Calculated properties

* C on O's site with added H near the interface of amorphous Al2O3 on bixbyite In2O3(001), 6.2 Å into the bixbyite In2O3 from interface 1: TASK (remark: one site in one model; a metastable level in HSE06; the same calculation in HSE06 missed its lab check) ε(+2/+1) − E_VBM of bixbyite In2O3 1.62 eV, ε(+1/0) − E_VBM of bixbyite In2O3 1.71 eV, ε(0/-1) − E_VBM of bixbyite In2O3 1.71 eV